DFT results

[r2SCAN+rVV10, harmonic] CdTe2 in Pa-3, element: Te: one-dimensional root-mean-square displacement of tellurium at 298 K from dispersion-corrected r2SCAN = 0.117 Å
[r2SCAN+rVV10, harmonic] ordered OsTe0.75Se1.25 in P1: one-dimensional root-mean-square displacement of tellurium at 298 K from dispersion-corrected r2SCAN = 0.053 Å
[r2SCAN+rVV10, harmonic] ScHf3Zr2CuTe2 in P3_121: one-dimensional root-mean-square displacement of tellurium at 298 K from dispersion-corrected r2SCAN = 0.067 Å